Computed values

Task: estimate the PET-MAD, on structures that it relaxed and DFT didn't result for the (001) surface of Hf3InGaN2 (space group P2/m) (remark: on (001), O next to Ga and In, H to Ga).
Answer: energy of H2O's fragments side by side by a learned potential, which relaxed the structures -0.88 eV

Task: estimate the PET-MAD, on structures that it relaxed and DFT didn't result for a (0 0 1)-oriented surface of triclinic ThMnBi25PbTe7Se11S3 (space group P1) (remark: on the Bi side of (001), next to Bi).
Answer: energy of H2O's fragments side by side by a learned potential, which relaxed the structures 2.18 eV

Q: What does PET-MAD, on structures that it relaxed and DFT didn't give for a (0001)-oriented surface of trigonal Nb2Ti3N6 (space group P-3m1) (remark: on (0001), O next to Nb, H to N)?
A: The energy of H2O's fragments side by side by a learned potential, which relaxed the structures is -1.98 eV.